Calculated properties

GGA-PBEsol predicts that CrAl (space group Fd-3m) (+3% biaxial strain in the (110) plane, other dimensions held) has an average nearest-neighbor distance of 2.556 Å, a minimum first-shell coordination distance d_min of Al of 2.580 Å and a longest Al bond length in the first coordination shell of 2.609 Å.